Computed values

The reaction RuO4 → RuO3* + O* on clean ruthenium (10-10) surface (0.92 nm² periodic slab model) was studied in RPBE//r2SCAN+rVV10 (remark: not checked against measurements; its electronic state is in doubt; other bonds change too; r2SCAN+rVV10's magnetism here may be an artefact), where its reaction energy (from the separated reactants to the adsorbed products) equals -4.95 eV.
Within ωB97M-V//r2SCAN+rVV10, the reaction Mo(NtBu)2(NMe2)* + H2 → MoH(NtBu)2* + HNMe2 on amorphous HfO2 slab with a surface OH density of 6.7 nm⁻² after a single ligand exchange between (NtBu)2(NMe2)2Mo and O-H* giving O-Mo(NtBu)2(NMe2)* and Me2NH (2.39 nm² periodic slab model) (remark: not checked against measurements; one patch of a glass that a learned potential made) is found to have a transition-state energy (relative to the separated reactants) of 1.31 eV, a reaction energy (from the separated reactants to the adsorbed products) of -0.30 eV, a reaction energy (from the separated reactants to the separated products) of 0.66 eV and a desorption energy of the gaseous product of 0.95 eV.
An inhibitor layer of phenylphosphonic acid (bound by PhPO3H2 + OH* → PC6H6O3* + H2O) on methylated amorphous SiO2 with 2.8 × 10¹⁴ Si-CH3/cm² and 1.4 × 10¹⁴ OH/cm² (SiOCH model) (1.45 nm² periodic slab model) was studied in rev-vdW-DF2//r2SCAN+rVV10 (remark: r2SCAN+rVV10 missed its lab check on layers' densities and losses; another form might fill its gaps; one patch of a glass that a learned potential made; the slab may have a lower form), where its saturation coverage (until sites run out or further molecules gain over 0.5 eV less than the first) equals 0.7 molecules per nm².
Tris(cyclopentadienyl)lanthanum adsorbed on a full inhibitor layer of butanethiol (bound by BuSH → C4H9S* + ½ H2; 6.1 per nm²) on clean tungsten (110) surface (1.48 nm² periodic slab model) was studied in transition-state theory on optB88-vdW//r2SCAN+rVV10 (remark: not checked against measurements; with estimated vibrations), where its Arrhenius activation energy of molecular desorption (250 °C) equals 0.70 eV, its log10 of the rate constant of molecular desorption in s⁻¹ (150 °C) equals 9.2, its log10 of the rate constant of molecular desorption in s⁻¹ (250 °C) equals 10.8 and its log10 of the rate constant of molecular desorption in s⁻¹ (350 °C) equals 11.9.
Within transition-state theory on optB88-vdW//r2SCAN+rVV10, the reaction RuO4 → RuO3* + O* at a full inhibitor layer of butanethiol (bound by BuSH → C4H9S* + ½ H2; 6.1 per nm²) on bare Cu(111) (1.48 nm² cell, gas at 10 Pa) (remark: not checked against measurements; from a constrained structure, not a true saddle; the adsorbed precursor is ionized, so this holds only at about one per cell; the inhibitors move aside, over an unknown barrier; the top may be a constrained point on the way into the layer; the top of the way in, as none of the reaction's own was located; with estimated vibrations) is found to have a log10 of the rate constant of the reaction from the adsorbed state in s⁻¹ (250 °C) of -1.7.
The reaction Hf(MeCp)2Me2 → C14H19Hf* + H* (by C-H scission, with the H going to the surface's N; Hf(MeCp)2Me2 = dimethylbis(methylcyclopentadienyl)hafnium) on clean TiN(100) surface (supercell area 1.78 nm², p_gas = 10 Pa) was studied in transition-state theory on optB88-vdW//r2SCAN+rVV10 (remark: r2SCAN+rVV10 missed its lab check on sticking probabilities; with estimated vibrations), where its log10 of the rate constant of the reaction from the adsorbed state in s⁻¹ (250 °C) equals 1.1.